Computed values

InGa2Sb3 (P3m1, #156) was studied in HSE06, where its computed gap between filled and empty levels equals 0.137 eV.

MgSnZn6O8 (Cm) was studied in MACE-MPA-0 (machine-learned potential), where its volume equals 13.1 Å³ per atom.

W4Ge3Si5 (Pm) was studied in PBEsol, where its lattice constant a equals 4.594 Å, its lattice constant b equals 4.590 Å and its lattice constant c equals 7.957 Å.

Within PBEsol, HfSn2GeO8 (P2/m, #10) is found to have a bulk modulus of 209 GPa.

A (010) slab of Ga2Te3 (Cc, #9) (14.2 Å thick film) was studied in HSE06@PBE, where its computed band gap equals 0.95 eV. When bulk Ga2Te3 (F-43m) is measured, the band gap is 1.1 eV (298 K).

ordered In0.75Al0.25P0.75As0.25 (Aem2, #39) was studied in PET-MAD-S 1.6 (machine-learned potential), where its volume equals 24.9 Å³ per atom.

Within r2SCAN, a (110) slab of rock-salt InSe (6.3 Å thick film) (remark: doubtful: it includes the strain energy of another functional's geometry) is found to have a surface energy of 0.33 J/m².

A (001) slab of CoNiSi4 (C2/m, #12) (19.3 Å thick film) was studied in PBEsol, where its work function equals 5.08 eV.